Calculated properties

Q: What does r²SCAN+rVV10 give for the band of the symmetric N-H stretch of weakly hydrogen-bonded NH2 bonded to Hf and Si (one mode per cell) at the reacting site after the step N-H* + HfBr4 → N-HfBr3* + HBr on β-Si3N4(0001) with 6.0 NH2 and 6.0 NH per nm² (1.5 nm² cell) (remark: the product may have lower forms)?
A: The d_avg of the bonds involved in the stretching mode is 1.016 Å, the bond-parallel Cartesian force constant k_∥ between the two bonded atoms is 39.8 eV/Å² and the hydrogen-bond length from H to Br or N is 2.33 Å.

Task: estimate the DD-PBE0 on HSE06 geometries result for Zr on Hf's site next to interstitial O in HfO2 [Pca21] (charge +1, spin 1/2, about C1 symmetry, nucleus: O with 1 O at 1.31 Å, 1 Hf at 2.14 Å and 1 Zr at 2.20 Å, part of the defect and with the most spin) (remark: this charge is never the stable one; the electron may be partly the host's own; the sign means little, as η is near 1).
Answer: C_Q(¹⁷O) -12.9 MHz

Task: estimate the RPBE//rev-vdW-DF2 result for the surface reaction Si2H6* → SiH3SiH2* + H* on the silicon-terminated (111) face of C54-phase TiSi2 at an initial C6H6 coverage of 1.7 per nm² (1.82 nm² cell) (remark: the clean surface's value is doubtful; the clean surface's cell may differ in width).
Answer: transition-state destabilization relative to the clean surface, both energies referenced to the gas (positive = less stable) -0.04 eV

Q: What does RPBE//rev-vdW-DF2 give for single H atom on the Ir(111) surface bearing 2.5 MeC(NMe)2 per nm² (1.61 nm² cell, Me-amd: N,N'-dimethylacetamidinate) (remark: the same calculation in rev-vdW-DF2 missed its lab check on clean surfaces)?
A: The E_f [reference species: H2(g)] is -0.29 eV.

Task: estimate the HSE06 on r²SCAN geometries result for hexagonal AlN (P63mc) with P substituting for 2.78% of the N atoms (1.3×10²¹ cm⁻³) (periodic array of neutral dopants, at the undoped r2SCAN lattice, no spin-orbit coupling) (remark: not checked against measurements; the valence band edge is ill-defined).
Answer: calculated mean energy of the second-lowest P p level in the gap (above the valence band edge) 0.69 eV, calculated bottom of the second-lowest P p level in the gap (above the valence band edge) 0.54 eV, calculated top of the second-lowest P p level in the gap (above the valence band edge) 0.85 eV, filling of the second-lowest P p level in the gap 100 % and share on P of the second-lowest P p level in the gap 37 %

Task: estimate the HSE06 on r²SCAN geometries result for a Ga atom (with a share of the trapped electrons; neighbours O at 1.89, 1.90 and 1.90 Å; nearest metal Zn at 2.65 Å; 2.68 Å from the defect) at interstitial H (charge -1; as a hydroxyl; nearest metals In at 2.6 Å, In at 2.6 Å, Ga at 2.7 Å, In at 2.7 Å and Ga at 3.0 Å) in amorphous oxide with a metal composition of In:Ga:Zn = 3:2:1 (remark: such values missed their lab check; a learned potential made the glass; it may ionize in a larger cell; metals trap two of the electrons, and in HSE06 such forms are almost never as stable as charge +1).
Answer: ⁷¹Ga quadrupolar coupling constant C_Q -9.5 MHz and electric field gradient asymmetry parameter 0.19

Task: estimate the LDA result for Pca2₁ Hf0.75Zr0.25O2 with 3.12% Mg on cation sites, compensated by vacancies on 1.56% of O sites (stress-free, one quasi-random Hf23Zr8MgO63 cell, uniform polarization reversal through the tetragonal structure) (remark: not checked against measurements).
Answer: polarization reversal barrier 50.4 meV per formula unit, energy of the switched state relative to the initial state, with the dopant sites unchanged 8.6 meV per formula unit and P_s = ΔP/2 along the c axis 52.7 μC/cm²

Task: estimate the ωB97M-V/SMD//B3LYP-D4 with 12 explicit outer waters result for the aqueous [Ba(C4H4O6)(OH)(H2O)5]⁻ ion (dodecahedral, singlet, ligand bound by 2 carboxyl O, protonated at alcohol O ×2; ligand, in any protonation state: L-tartrate).
Answer: combined IAO charge of all outer-sphere H2O molecules -0.30 e

Q: What does r²SCAN ΔSCF on r²SCAN+rVV10 geometries give for an N atom (bonded to 2 H and C) of intact adsorbed aniline on adsorbate-free Pt (111) facet (coverage 0.94 per nm²) (remark: not checked against measurements)?
A: The core-level N 1s binding-energy shift (relative to N bonded to 2 H and C in gaseous aniline, after adding the adsorbate-free surface's work function) is -0.16 eV, the initial-state part of the N 1s shift (relative to N bonded to 2 H and C in gaseous aniline, after adding the adsorbate-free surface's work function) is 2.52 eV and the final-state (screening) part of the N 1s shift (relative to N bonded to 2 H and C in gaseous aniline, after adding the adsorbate-free surface's work function) is -2.68 eV.

Q: What does r²SCAN+rVV10 give for a polar Pca2_1 Hf0.5Zr0.5O2(001) slab between the (110) faces of two tungsten electrodes shorted together (8 cation planes thick, ordered alloy, bcc W strained to fit the film, abrupt single-domain model, polarization counted from cubic fluorite, with Mo in place of the metal of the electrode's first plane at its top interface, polarized toward the top interface, planes counted from the interface that the polarization points away from) (remark: not checked against measurements)?
A: The average atoms-in-molecules (AIM) charge per cation in cation layer 7 is 2.66 e and the average atoms-in-molecules (AIM) charge per cation in cation layer 8 is 2.28 e.

Task: estimate the r²SCAN result for an O atom (bonded to 3 In and 2 Zn; 3.30 Å from the defect) at an O vacancy with one H 2.4 Å away (charge -1; as H on metal; the missing O was bonded to 2 In and 2 Zn; the metals nearest to the vacant site are In at 1.8 Å, Zn at 2.2 Å, In at 2.4 Å, Zn at 2.4 Å and Zn at 3.5 Å) in amorphous In-Zn oxide (In:Zn = 1:2) (remark: not checked against measurements; a learned potential made the glass; it may ionize in a larger cell; metals trap two of the electrons, and in HSE06 such forms are almost never as stable as charge +1; without the cell's charged background, about 0.2 eV higher per unit of positive charge; with the core hole its sign may differ).
Answer: O 1s binding energy shift in the initial-state approximation, relative to the O mean in the pristine film 0.01 eV and initial-state oxygen 1s core-electron binding energy minus that of the same atom without the defect -0.01 eV

Q: What does PBEsol on r²SCAN geometries give for W-site Ge in amorphous W50Si20N30 (mean over sites) (remark: not checked against measurements; a learned potential made the glass; only 1 site gave a value; sites were chosen for an easy hop of the host's atom)?
A: The solute–vacancy binding energy for an adjacent W vacancy (positive = attraction) is 0.27 eV, the energy barrier for hopping into an adjacent W vacancy is 1.18 eV and the Q − Q_self for the vacancy hop, with W as the self-diffusing atom (barrier difference less binding) is -1.01 eV.